DFT results

At the PBEsol ΔSCF on r2SCAN+rVV10 geometries level, a C atom (in C9H23HfN2O; bonded to H, O and 2 C) of the adsorbed product of the step O-Hf(NEtMe)3* + iPrOH → O-Hf(NEtMe)2(OiPr)* + HNEtMe (earlier: Hf(NEtMe)4 binds at O-H and loses NEtMe as HNEtMe) on hydroxylated α-cristobalite SiO₂(101) (single silanols, 4.9 OH/nm²) (0.61 nm⁻² coverage) (remark: not checked against measurements; the product may have lower forms) shows a core-level C 1s binding-energy shift (relative to C bonded to H, O and 2 C in gaseous iPrOH) of -0.56 eV.